Simulation summary

We ran ωB97M-V//ωB97X-D3(BJ) on gaseous SiH2ClBr (name: bromochlorosilane) and found that its contribution of bromine 4p atomic orbitals to the molecular orbital that loses an electron on vertical ionization is 80 %, its contribution of hydrogen 1s atomic orbitals to the molecular orbital that loses an electron on vertical ionization is 16 % and its rms radius of the orbital vacated by ionization without geometry relaxation is 1.7 Å.
When gaseous SiHBr3 (name: tribromosilane) is calculated with ωB97M-V//ωB97X-D3(BJ), the contribution of bromine 4p atomic orbitals to the molecular orbital that loses an electron on vertical ionization is 100 % and the rms radius of the orbital vacated by ionization without geometry relaxation is 2.4 Å.
We ran ωB97M-V//ωB97X-D3(BJ) on gaseous CHFBr2 (name: dibromofluoromethane) and found that its contribution of bromine 4p atomic orbitals to the molecular orbital that loses an electron on vertical ionization is 100 % and its rms radius of the orbital vacated by ionization without geometry relaxation is 2.0 Å.
We ran ωB97M-V//ωB97X-D3(BJ) on gaseous PtBr (name: platinum monobromide) and found that its contribution of bromine 4p atomic orbitals to the molecular orbital that loses an electron on vertical ionization is 63 %, its contribution of platinum 5d atomic orbitals to the molecular orbital that loses an electron on vertical ionization is 36 % and its rms radius of the orbital vacated by ionization without geometry relaxation is 1.7 Å.
We ran ωB97M-V//ωB97X-D3(BJ) on gaseous ZrOBr2 (name: dibromooxozirconium) and found that its contribution of bromine 4p atomic orbitals to the molecular orbital that loses an electron on vertical ionization is 85 %, its contribution of oxygen 2p atomic orbitals to the molecular orbital that loses an electron on vertical ionization is 13 % and its rms radius of the orbital vacated by ionization without geometry relaxation is 1.9 Å.
When gaseous CoOBr (name: bromooxocobalt) is calculated with ωB97M-V//ωB97X-D3(BJ) (remark: spin-contaminated), the contribution of bromine 4p atomic orbitals to the molecular orbital that loses an electron on vertical ionization is 91 %, the contribution of cobalt 3d atomic orbitals to the molecular orbital that loses an electron on vertical ionization is 6 % and the rms radius of the orbital vacated by ionization without geometry relaxation is 1.4 Å.
When gaseous [MgBr2]2 (name: magnesium dibromide dimer) is calculated with ωB97M-V//ωB97X-D3(BJ), the contribution of bromine 4p atomic orbitals to the molecular orbital that loses an electron on vertical ionization is 99 % and the rms radius of the orbital vacated by ionization without geometry relaxation is 2.5 Å.
When gaseous CuClBr (name: bromochlorocopper) is calculated with ωB97M-V//ωB97X-D3(BJ), the contribution of bromine 4p atomic orbitals to the molecular orbital that loses an electron on vertical ionization is 49 %, the contribution of chlorine 3p atomic orbitals to the molecular orbital that loses an electron on vertical ionization is 31 %, the contribution of copper 3d atomic orbitals to the molecular orbital that loses an electron on vertical ionization is 19 % and the rms radius of the orbital vacated by ionization without geometry relaxation is 2.1 Å.
We ran ωB97M-V//ωB97X-D3(BJ) on gaseous InHBr2 (name: dibromohydridoindium) and found that its contribution of bromine 4p atomic orbitals to the molecular orbital that loses an electron on vertical ionization is 96 % and its rms radius of the orbital vacated by ionization without geometry relaxation is 1.9 Å.
When gaseous PbBr2 (name: lead dibromide) is calculated with ωB97M-V//ωB97X-D3(BJ), the contribution of bromine 4p atomic orbitals to the molecular orbital that loses an electron on vertical ionization is 74 %, the contribution of lead 6s atomic orbitals to the molecular orbital that loses an electron on vertical ionization is 13 %, the contribution of lead 6p atomic orbitals to the molecular orbital that loses an electron on vertical ionization is 11 % and the rms radius of the orbital vacated by ionization without geometry relaxation is 2.4 Å.
When gaseous VO2Br (name: bromodioxovanadium) is calculated with ωB97M-V//ωB97X-D3(BJ), the contribution of bromine 4p atomic orbitals to the molecular orbital that loses an electron on vertical ionization is 90 %, the contribution of oxygen 2p atomic orbitals to the molecular orbital that loses an electron on vertical ionization is 9 % and the rms radius of the orbital vacated by ionization without geometry relaxation is 1.5 Å.